Calculated properties

According to r2SCAN meta-GGA, Zn6Te5O (P31m) has a hole eff. mass (directional harmonic avg.) of 0.250 m0, a maximum zone-centre vibrational frequency of the computational cell of 416.4 cm⁻¹ and a mixing energy relative to ZnO and ZnTe in the P63mc structure of 94.77 meV/atom.
According to rVV10, MgSb2F8 (C2/m) has a hole eff. mass (directional harmonic avg.) of 2.017 m0, a Hill shear modulus of 18.20 GPa, a Young's modulus (Voigt–Reuss–Hill average) of 48.67 GPa and a VRH Poisson's ratio of 0.337.
According to DFT (PBEsol), Ba2CdSe2F2 (P-4m2) has a hole eff. mass (directional harmonic avg.) of 0.764 m0, a Hill shear modulus of 24.81 GPa, a Young's modulus (Voigt–Reuss–Hill average) of 63.81 GPa, a second-order elastic constant C11 of 93.50 GPa and a second-order elastic constant C12 of 25.23 GPa.
According to SG4, BeMg3S2Se2 (R3m) has a hole eff. mass (directional harmonic avg.) of 0.619 m0.
At the GAM level, NaGaH4 (F-43m) shows a hole eff. mass (directional harmonic avg.) of 0.932 m0.
According to r2SCAN meta-GGA, K3RbLi2Bi2 (Pm) has a hole eff. mass (directional harmonic avg.) of 1.766 m0, a maximum zone-centre vibrational frequency of the computational cell of 422.2 cm⁻¹ and a mixing energy relative to Rb2LiBi and K2LiBi in the Cmcm structure of 2.504 meV/atom.
At the DFT (PBEsol) level, Cd2HgZnSe4 (I-4) (remark: doubtful: the gap is so narrow that the bands may be inverted) shows a hole eff. mass (directional harmonic avg.) of 0.066 m0.
At the HISS+SOC level, CaSiSeO6 (P312) (remark: doubtful) shows a hole eff. mass (directional harmonic avg.) of 3.077 m0.
At the HLE16 level, MgZn4SSe4 (R3m) shows a hole eff. mass (directional harmonic avg.) of 0.579 m0.
At the LDA (VWN) level, Ba4CaSe5 (I4/mmm) shows a hole eff. mass (directional harmonic avg.) of 0.480 m0.
At the SOGGA level, KAgZn3S4 (Cm) (remark: doubtful) shows a hole eff. mass (directional harmonic avg.) of 1.189 m0.
At the DFT-LDA level, GeC2N2S2 (P-1) (remark: doubtful) shows a hole eff. mass (directional harmonic avg.) of 1.127 m0.
According to DFT-LDA, Tl2MgGeS4 (I-42m) has a hole eff. mass (directional harmonic avg.) of 0.528 m0.
According to r2SCAN meta-GGA, K2NaTa3O9 (P-3m1) (remark: doubtful) has a hole eff. mass (directional harmonic avg.) of 1.517 m0.
At the DFT (PBEsol) level, AgYTe2 (R3m) shows a hole eff. mass (directional harmonic avg.) of 0.358 m0, a second-order elastic constant C11 of 40.34 GPa, a second-order elastic constant C12 of 25.73 GPa, a second-order elastic constant C13 of 12.50 GPa and a second-order elastic constant C33 of 24.37 GPa.
According to r2SCAN meta-GGA, CsNaSe (P4_2/mmc) has a hole eff. mass (directional harmonic avg.) of 1.904 m0.
According to AM05+U, MgZn2CdTe4 (Pm) has a hole eff. mass (directional harmonic avg.) of 0.277 m0.
According to DFT-LDA, Na2GeBr3Cl (Amm2) has a hole eff. mass (directional harmonic avg.) of 1.125 m0, a Hill shear modulus of 11.21 GPa, a Young's modulus (Voigt–Reuss–Hill average) of 28.73 GPa, a maximum zone-centre vibrational frequency of the computational cell of 225.7 cm⁻¹, a VRH Poisson's ratio of 0.281 and a longitudinal sound speed in the polycrystalline material of 3.180 km/s.
At the DFT (PBEsol) level, Rb2HgGeSe4 (I-42m) shows a hole eff. mass (directional harmonic avg.) of 0.627 m0, a Hill shear modulus of 9.92 GPa, a Young's modulus (Voigt–Reuss–Hill average) of 25.83 GPa, a second-order elastic constant C11 of 36.59 GPa and a second-order elastic constant C12 of 12.40 GPa.
At the r²SCAN+rVV10 level, Zn2HfTiO6 (R3) shows a hole eff. mass (directional harmonic avg.) of 2.296 m0.
At the r2SCAN meta-GGA level, NiWF6 (R-3) (remark: doubtful) shows a hole eff. mass (directional harmonic avg.) of 2.869 m0.
At the DFT (PBEsol) level, KAl2NbO6 (R3) (remark: doubtful) shows a hole eff. mass (directional harmonic avg.) of 3.819 m0.
At the r²SCAN+D3(BJ)-ATM level, Cs2SnBrI3 (Immm) shows a hole eff. mass (directional harmonic avg.) of 0.132 m0.
At the r2SCAN meta-GGA level, BaMgPt2O6 (Amm2) shows a hole eff. mass (directional harmonic avg.) of 2.099 m0.
At the DFT (PBEsol) level, Ca2Zn3S4Se (I-4m2) (remark: doubtful) shows a hole eff. mass (directional harmonic avg.) of 0.860 m0.
According to WC, Ga2SeSTe (Cc) (remark: doubtful) has a hole eff. mass (directional harmonic avg.) of 0.475 m0.
At the DFT (PBEsol) level, Mg3Zn2Se5 (I-4m2) shows a hole eff. mass (directional harmonic avg.) of 0.384 m0, a Hill shear modulus of 18.58 GPa, a Young's modulus (Voigt–Reuss–Hill average) of 50.01 GPa, a second-order elastic constant C11 of 86.65 GPa and a second-order elastic constant C12 of 28.36 GPa.
At the HSE06 hybrid DFT level, Mg2GeSiAs4 (I-42m) (remark: doubtful) shows a hole eff. mass (directional harmonic avg.) of 0.413 m0.
According to r2SCAN meta-GGA, Li2Ca4PNSe2 (I4/mmm) has a hole eff. mass (directional harmonic avg.) of 0.438 m0 and a maximum zone-centre vibrational frequency of the computational cell of 700.2 cm⁻¹.
At the revTPSS level, RbRhSe2 (R-3m) shows a hole eff. mass (directional harmonic avg.) of 1.118 m0.
According to DFT (PBEsol), Tl2HSBr (P2_1/m) has a hole eff. mass (directional harmonic avg.) of 0.439 m0, a Hill shear modulus of 5.77 GPa, a Young's modulus (Voigt–Reuss–Hill average) of 15.67 GPa, a VRH Poisson's ratio of 0.358 and a longitudinal sound speed in the polycrystalline material of 1.950 km/s.
According to r2SCAN meta-GGA, Ca2PtSe (P4/mmm) has a hole eff. mass (directional harmonic avg.) of 0.320 m0.